Computed values

crystal, system, method, remark, result
aqueous-phase scission of the silicon–oxygen bond in Si(OH)2F-OSiH3 (a molecular model for SiO2) by the F⁻ ion, "4 further explicit waters, etchant at 1 mol/L, associative path", DLPNO-CCSD(T)/CBS//B3LYP-D4 plus ωB97M-V/SMD solvation, this method missed its lab check; the change with temperature is unreliable, per-bond log10 TST rate (rate in s⁻¹) for 1 M etchant at T = 80 °C 1.9
"aq. HO2⁻ oxidation of Si(GeH3)(OH)2-GeH3 (Si-Ge bond, cluster model for SiGe)", "4 further explicit waters, etchant at 1 mol/L, multistep oxidation", ωB97M-V/C-PCM//B3LYP-D4, this method missed its lab check; the change with temperature is unreliable; ωB97M-V's barriers for Ge and SiGe are far above those from measured etch rates, per-bond log10 TST rate (rate in s⁻¹) for 1 M etchant at T = 80 °C 7.4
the aqueous cleavage of the Cd-S bond of Cd(OH)(H2O)2-SH (a cluster model of CdS) by HBr, "3 further explicit waters, etchant at 1 mol/L, its parts already together, a path on which the metal first binds the new group", PBE0-D3(BJ)/SMD//B3LYP-D4, "this method missed its lab check; the change with temperature is unreliable; the metal has fewer neighbors than in many solids, so may react far more easily than its film; the metal may hold too few waters; ωB97M-V's barriers on metals are below measured ones", decadic logarithm of the Eyring–Polanyi rate per bond in s⁻¹ at 80 °C with the pre-formed etchant complex at 1 mol dm⁻³ 3.6
"aqueous VO(OH)2-OVO(OH)2 + HCl reaction (V–O cleavage, V2O5 cluster model)", "3 further explicit waters, etchant at 1 mol/L, its parts already together, a path on which the metal first binds the new group", ωB97M-V/SMD//B3LYP-D4, "this method missed its lab check; the change with temperature is unreliable; the metal has fewer neighbors than in many solids, so may react far more easily than its film; the metal may hold too few waters; ωB97M-V's barriers on metals are below measured ones; forms with a further bridge, which can be much lower, were left out", decadic logarithm of the Eyring–Polanyi rate per bond in s⁻¹ at 80 °C with the pre-formed etchant complex at 1 mol dm⁻³ 4.2
"aqueous, acetic acid-promoted hydrolysis of the Si–N linkage of the silicon nitride cluster Si(NHSiH3)2(OH)–NHSiH3", "3 further explicit waters, etchant at 1 mol/L, associative path", LC-ωPBE-D3(BJ)/SMD//B3LYP-D4, this method missed its lab check; the change with temperature is unreliable; ωB97M-V's Si-N barriers are far below those from measured etch rates, per-bond log10 TST rate (rate in s⁻¹) for 1 M etchant at T = 80 °C 2.2
H3PO4-assisted hydrolysis of the Si–O bond in SiF3-OHf(OH)3 (hafnium silicate cluster model) in aqueous solution, "3 further explicit waters, etchant at 1 mol/L, associative path", PBE0-D3(BJ)/SMD//B3LYP-D4, "this method missed its lab check; the change with temperature is unreliable; the metal has fewer neighbors than in many solids, so may react far more easily than its film; the metal may hold too few waters; forms with a further bridge, which can be much lower, were left out", per-bond log10 TST rate (rate in s⁻¹) for 1 M etchant at T = 80 °C 4.4; per-bond log10 TST rate (rate in s⁻¹) for 1 M etchant at T = 160 °C 5.8
HF2⁻-mediated Sn–O bond scission in the SnO2 model cluster Sn(OH)3-OSn(OH)3 in water, "4 further explicit waters, etchant at 1 mol/L, a path on which the metal first binds the new group", r²SCAN-D4/SMD//B3LYP-D4, "this method missed its lab check; the change with temperature is unreliable; the metal has fewer neighbors than in many solids, so may react far more easily than its film; the metal may hold too few waters; ωB97M-V's barriers on metals are below measured ones; forms with a further bridge, which can be much lower, were left out", per-bond log10 TST rate (rate in s⁻¹) for 1 M etchant at T = 80 °C 4.7
wet chemical oxidation of the Si-Si bond in silicon (cluster model SiH2(OH)-SiF3) by aqueous HO2⁻, "3 further explicit waters, etchant at 1 mol/L, multistep oxidation", DLPNO-CCSD(T)/CBS//B3LYP-D4 plus ωB97M-V/SMD solvation, this method missed its lab check; the change with temperature is unreliable; counts from a minimum that may not be reached, per-bond log10 TST rate (rate in s⁻¹) for 1 M etchant at T = 80 °C 2.7
aqueous-phase reaction of OH⁻ with SiH(SiH3)2-SiH3 (Si cluster model) that breaks the Si-Si bond, "4 further explicit waters, etchant at 1 mol/L, associative path", PBE0-D3(BJ)/SMD//B3LYP-D4, this method missed its lab check; the change with temperature is unreliable, per-bond log10 TST rate (rate in s⁻¹) for 1 M etchant at T = 80 °C 2.1
the aqueous cleavage of the Si-Si bond of Si(SiH3)F2-SiH3 (a cluster model of silicon) by HF2⁻, "1 further explicit water, etchant at 1 mol/L, associative path", r²SCAN-D4/SMD//B3LYP-D4, this method missed its lab check; the change with temperature is unreliable; with so few waters the barrier may be far off, per-bond log10 TST rate (rate in s⁻¹) for 1 M etchant at T = 80 °C 4.0
F⁻-induced Si-O bond rupture with NH4⁺ present in the SiF3-OSiH3 cluster model of SiO2 in aqueous media, "3 further explicit waters, etchant at 1 mol/L, its parts already together, associative path", PBE0-D3(BJ)/SMD//B3LYP-D4, this method missed its lab check; the change with temperature is unreliable, decadic logarithm of the Eyring–Polanyi rate per bond in s⁻¹ at 80 °C with the pre-formed etchant complex at 1 mol dm⁻³ 7.3
hydrolysis of the Ti–O bond in the TiO2 cluster model Ti(OH)3-OTi(OH)3 by H2O in aqueous solution, "2 further explicit waters, in pure water, hydrolysis", ωB97M-V/C-PCM//B3LYP-D4, "this method missed its lab check; the change with temperature is unreliable; the metal has fewer neighbors than in many solids, so may react far more easily than its film; the metal may hold too few waters; ωB97M-V's barriers on metals are below measured ones; forms with a further bridge, which can be much lower, were left out", decadic logarithm of the Eyring–Polanyi rate per bond in s⁻¹ at 80 °C in neat water 6.6; decadic logarithm of the Eyring–Polanyi rate per bond in s⁻¹ at 160 °C in neat water 6.0